According to r2SCAN+rVV10//rev-vdW-DF2, the elementary step SiH₄(ads) + Cl(ads) → SiH₃(ads) + HCl(ads) on NiSi(111) (Ni/Si termination) precovered with 6.9 Cl atoms/nm² (lateral cell area: 1.16 nm²) (remark: the same calculation in rev-vdW-DF2 missed its lab check on clean surfaces' barriers; the surface itself rearranges; DFT didn't follow the whole path) has a reverse barrier height, Eb,rev, from products at infinite separation on the surface of 1.22 eV. According to r2SCAN+rVV10//rev-vdW-DF2, HCOOH* + F* → HCOO* + HF* over Ru(0001) at an F precoverage of 11.8 per nm² (lateral cell area: 1.02 nm²) (remark: the same calculation in rev-vdW-DF2 missed its lab check on clean surfaces' barriers; an adsorbed state may be short-lived; only an estimate, as no saddle converged) has a reverse barrier height, Eb,rev, from products at infinite separation on the surface of 1.21 eV. At the rev-vdW-DF2 level, the reaction N2* → 2 N* on Si-terminated tetragonal WSi2(112) precovered with 14.5 Si per nm² (1.24 nm² cell) (remark: this method missed its lab check on clean surfaces' barriers; the barrier may be far too high, as the path may not begin at the reactant's lowest pose; the search may have missed a lower arrangement of the layer) shows a reverse barrier height, Eb,rev, from products at infinite separation on the surface of 4.13 eV, an ETS relative to the gas-phase reactant of 0.68 eV and a ΔEa,app (covered − clean), with gas-phase reference states of -0.22 eV. According to rev-vdW-DF2, the reaction CH3CH2I* → CH3CHI* + H* on Mo(110) precovered with 10.7 CO per nm² (1.12 nm² cell) (remark: this method missed its lab check on clean surfaces' barriers; the layer rearranges into a higher form than its reference, and a lower one may exist; an adsorbed state may be short-lived) has a reverse barrier height, Eb,rev, from products at infinite separation on the surface of 0.64 eV. At the RPBE//rev-vdW-DF2 level, the reaction SiH3Cl* → SiH3* + Cl* on Si-terminated IrSi(011) (axes b < a < c) precovered with 4.4 PF3 per nm² (lateral cell area: 1.57 nm²) (remark: an adsorbed state may be short-lived; only an estimate, as no saddle converged) shows a reverse barrier height, Eb,rev, from products at infinite separation on the surface of 1.16 eV. At the RPBE//rev-vdW-DF2 level, the reaction NiCp(NO)* → Ni(cyclo[CCHCHCHCH])(NO)* + H* on Ni-terminated δ-Ni2Si(100) (axes b < a < c) precovered with 15.3 Si per nm² (1.05 nm² cell) (remark: the surface itself rearranges; an adsorbed state may be short-lived; a lower path, on which other bonds change too, may exist) shows a reverse barrier height, Eb,rev, from products at infinite separation on the surface of 2.59 eV. At the optB88-vdW//rev-vdW-DF2 level, SiH₂I₂* → SiHI₂* + H* on Co/Si-terminated CoSi(100) with 3.2 Me-amd per nm² (1.56 nm² cell, Me-amd: N,N'-dimethylacetamidinate) (remark: the same calculation in rev-vdW-DF2 missed its lab check on clean surfaces' barriers; the layer rearranges into a lower form than its reference; the layer has a lower arrangement that the search missed; the barrier may be too low, as DFT didn't follow the whole path) shows a reverse barrier height, Eb,rev, from products at infinite separation on the surface of 1.60 eV. At the r2SCAN+rVV10//rev-vdW-DF2 level, HCOOH(ad) → COOH(ad) + H(ad) on Cp/Rh(111) (Cp precoverage 1.9 × 10¹⁴ cm⁻²) (lateral cell area: 1.57 nm²) (remark: the same calculation in rev-vdW-DF2 missed its lab check on clean surfaces' barriers; the slab's lower magnetic state isn't used) shows a reverse barrier height, Eb,rev, from products at infinite separation on the surface of 1.27 eV.